crystal & space group & functional & excess of the minimum direct energy gap over E$_g$ as predicted by the optimally tuned hybrid [eV] \\
\hline
AgCd$_2$AlSe$_4$ & I$\bar{4}$2m, #121 & an optimally tuned hybrid (PBE-based, with a spin-orbit correction) & 0.00 \\
spinel MgRh$_2$O$_4$ & - & an optimally tuned hybrid (PBE-based, with a spin-orbit correction) & 0.00 \\